First-principles data

Calculations on Al1 Mg1 N4 Nb1 W1 (Pbcm, No. 57) with r2SCAN yield an elastic shear modulus of 228 GPa and a modulus of elasticity in tension of 543 GPa.

With r2SCAN+U, we obtain for Ca1 O6 Si2 V1 (C2/c, No. 15) an elastic shear modulus of 65 GPa and a modulus of elasticity in tension of 164 GPa.

Calculations on Al16 As16 Ca7 Cd25 S32 (R3m, No. 160) with r2SCAN+rVV10 yield an elastic shear modulus of 21 GPa and a modulus of elasticity in tension of 58 GPa.

Calculations on Ca1 Cu1 O2 (Cmmm, No. 65) with r2SCAN+U+rVV10 yield an elastic shear modulus of 48 GPa and a modulus of elasticity in tension of 128 GPa.

With PBEsol, we obtain for C1 Fe1 Lu1 (P42/mmc, No. 131) an elastic shear modulus of 69 GPa and a modulus of elasticity in tension of 179 GPa.

With r2SCAN, we obtain for Al1 Mn9 Nb3 Sc2 (C2, No. 5) an elastic shear modulus of 83 GPa and a modulus of elasticity in tension of 188 GPa.

Calculations on Cd1 Mn2 O6 U1 (P1, No. 1) with r2SCAN+U+rVV10 yield an elastic shear modulus of 24 GPa and a modulus of elasticity in tension of 66.2 GPa.

With r2SCAN, we obtain for Be1 C1 N2 (I-4m2, No. 119) an elastic shear modulus of 39 GPa and a modulus of elasticity in tension of 107 GPa.

With r2SCAN+U, we obtain for Ba2 Li1 O13 Ti5 (Cm, No. 8) an elastic shear modulus of 57 GPa and a modulus of elasticity in tension of 147 GPa.

Calculations on O1 Zr3 (R-3, No. 148) with r2SCAN yield an elastic shear modulus of 64 GPa and a modulus of elasticity in tension of 168 GPa.

With r2SCAN, we obtain for Mg5 Sb2 Si1 (I-4m2, No. 119) an elastic shear modulus of 28 GPa and a modulus of elasticity in tension of 70 GPa.

With r2SCAN, we obtain for Zr3Ta14Mn13 (P4/mmm) an elastic shear modulus of 101 GPa and a modulus of elasticity in tension of 260 GPa.

With r2SCAN, we obtain for Fe3 N1 Ni2 (C2/m, No. 12) an elastic shear modulus of 69 GPa and a modulus of elasticity in tension of 185 GPa.

With r2SCAN, we obtain for B6 Ga1 Ti4 (Cmmm, No. 65) an elastic shear modulus of 192.4 GPa and a modulus of elasticity in tension of 446 GPa.

Calculations on Co1 Ti2 Zr1 (P4/mmm, No. 123) with r2SCAN yield an elastic shear modulus of 62 GPa and a modulus of elasticity in tension of 158 GPa.

Calculations on Li6MnV2O6 (P-3m1) with r2SCAN+U yield an elastic shear modulus of 80 GPa and a modulus of elasticity in tension of 197 GPa.